{"formula": "Rh3PtGe2", "sg": "Pmc21", "xc": "r²SCAN", "shortest Rh–Ge bond length [Å]": 2.44, "shortest Pt–Ge bond length [Å]": 2.56}
{"formula": "Y2Te3", "sg": "C2/m", "xc": "r²SCAN+rVV10", "shortest Y–Te bond length [Å]": 3.05}
{"formula": "monoclinic SrPbSiS4", "sg": "P2_1/m", "xc": "r²SCAN+rVV10", "shortest Si–S bond length [Å]": 2.10, "shortest Sr–S bond length [Å]": 2.93, "shortest Pb–S bond length [Å]": 2.94}
{"formula": "Cu2Sb-type Mn2Sb", "xc": "r²SCAN", "shortest Mn–Sb bond length [Å]": 2.77, "closest Mn–Mn contact distance [Å]": 2.80}
{"formula": "tetragonal LaNiPdSn2", "sg": "P4/nmm", "xc": "r²SCAN", "shortest Ni–Sn bond length [Å]": 2.55, "shortest Pd–Sn bond length [Å]": 2.65, "shortest La–Ni bond length [Å]": 3.36}
{"formula": "NbCo2B4", "sg": "Immm", "xc": "r²SCAN", "closest B–B contact distance [Å]": 1.79, "shortest Co–B bond length [Å]": 1.99, "shortest Nb–B bond length [Å]": 2.37}
{"formula": "SrPdAsO6", "sg": "P312", "xc": "r²SCAN", "shortest As–O bond length [Å]": 1.83, "shortest Pd–O bond length [Å]": 1.97, "shortest Sr–O bond length [Å]": 2.52}
{"formula": "orthorhombic BaCu2Zn", "sg": "Pmmn", "xc": "r²SCAN", "shortest Cu–Zn bond length [Å]": 2.48, "shortest Ba–Cu bond length [Å]": 3.12}
{"formula": "tetragonal La2RuRhB2N2", "sg": "P-4m2", "xc": "r²SCAN", "shortest B–N bond length [Å]": 1.47, "shortest Rh–B bond length [Å]": 2.24, "shortest Ru–B bond length [Å]": 2.24, "shortest La–N bond length [Å]": 2.51}
{"formula": "Sc5TiC4", "sg": "C2/m", "xc": "r²SCAN", "shortest Sc–C bond length [Å]": 2.21, "shortest Ti–C bond length [Å]": 2.27}
{"formula": "Pb3Ga3Ge2SbO14", "sg": "P321", "xc": "r²SCAN", "shortest Ge–O bond length [Å]": 1.72, "shortest Ga–O bond length [Å]": 1.84, "shortest Sb–O bond length [Å]": 1.98, "shortest Pb–O bond length [Å]": 2.51}
{"formula": "monoclinic KZn2Cl5", "sg": "P2_1/m", "xc": "r²SCAN+rVV10", "shortest Zn–Cl bond length [Å]": 2.19, "shortest K–Cl bond length [Å]": 3.17}
{"formula": "C19H15NO3S", "sg": "P-1", "xc": "r²SCAN+rVV10", "shortest H–N bond length [Å]": 1.03, "shortest C–H bond length [Å]": 1.08, "shortest C–O bond length [Å]": 1.22, "shortest C–N bond length [Å]": 1.35, "closest C–C contact distance [Å]": 1.37, "shortest C–S bond length [Å]": 1.75}
{"formula": "orthorhombic LaCuAl4", "sg": "Cmcm", "xc": "r²SCAN", "shortest Cu–Al bond length [Å]": 2.39, "closest Al–Al contact distance [Å]": 2.61, "shortest La–Al bond length [Å]": 3.04}
{"formula": "allochalcoselite (PbCu6O2(SeO3)2Cl5)", "xc": "r²SCAN+U+rVV10", "shortest Se–O bond length [Å]": 1.69, "shortest Cu–O bond length [Å]": 1.89, "shortest Cu–Cl bond length [Å]": 2.10, "shortest Pb–O bond length [Å]": 2.40}
{"formula": "monoclinic C12H16CdN2O8", "sg": "C2/m", "xc": "r²SCAN+rVV10", "shortest H–O bond length [Å]": 0.98, "shortest H–C bond length [Å]": 1.08, "shortest C–O bond length [Å]": 1.26, "shortest N–C bond length [Å]": 1.33, "closest C–C contact distance [Å]": 1.39, "shortest N–Cd bond length [Å]": 2.31}